Computed values

We ran rev-vdW-DF2//r2SCAN+rVV10 on the etch step (*Si)GeCl3 → *SiCl + GeCl2(g) (GeCl2 leaving) on Si(111) with a monolayer of H (one on each outermost Si atom) (simulation box with 1.15 nm² in-plane area) (remark: r2SCAN+rVV10 missed its lab check on barriers) and found that its activation energy barrier is 0.98 eV and its reverse barrier from the adsorbed products is 0.77 eV.